DFT results

## La2In [P63/mmc], (10-12) surface
PBEsol results
E_vac − E_F: 3.3 eV

## cubic Ca4Bi3 [I-43d, no. 220], (100) facet
r²SCAN results
E_vac − E_F: 3.3 eV

## orthorhombic Mn2Pt5Ge [Pbam, no. 55], (041) facet
r2SCAN+rVV10 results
E_vac − E_F: 5.1 eV

## rock-salt HfN [Fm-3m], (100) surface
r²SCAN results
E_vac − E_F: 2.1 eV
lab value: HfN (Fm-3m): work function 3.7 eV

## tetragonal ScTaGe [P4/nmm, no. 129], (001) facet
r2SCAN+rVV10 results
E_vac − E_F: 2.7 eV

## orthorhombic Hf3GaN [Cmcm, no. 63], (010) facet
r²SCAN results
E_vac − E_F: 4.9 eV

## rhombohedral Fe7Co [R-3m, no. 166], (10-11) facet
r²SCAN results
E_vac − E_F: 3.9 eV

## full-Heusler Rh2MnSn, (221) facet
r²SCAN results
E_vac − E_F: 4.3 eV